| Compound | Space group | Theory | Remark | Second-order nonlinear coefficient d14 [pm/V] |
|---|---|---|---|---|
| CuLi2Sb | F-43m | r2SCAN | signs depend on the cell's orientation | 139 |